Computed values

Q: What does DFT-HSE06 give for interstitial Cr in InAl3P4 (P-43m) (an ordered alloy)?
A: The closest chromium–phosphorus distance, charge state +2 is 2.37 angstrom, the closest chromium–phosphorus distance, charge state +1 is 2.49 angstrom and the closest chromium–phosphorus distance, charge state 0 is 2.47 angstrom.

Q: What does DD-RSH-CAM give for chromium replacing aluminum (CrAl) in AlGa3P4 (P-43m) (atomically ordered alloy)?
A: The closest chromium–phosphorus distance, charge state +1 is 2.35 angstrom, the Δr(Cr) from the lattice site, q = +1 is 0.02 angstrom, the closest chromium–phosphorus distance, charge state 0 is 2.38 angstrom, the Δr(Cr) from the lattice site, q = 0 is 0.14 angstrom, the closest chromium–phosphorus distance, charge state -1 is 2.43 angstrom and the Δr(Cr) from the lattice site, q = -1 is 0.00 angstrom.

Q: What does DFT-r2SCAN give for chromium in an interstitial position (Cr_i) in Al3GaP4 (P-43m) (atomically ordered alloy)?
A: The closest chromium–phosphorus distance, charge state +2 is 2.38 angstrom.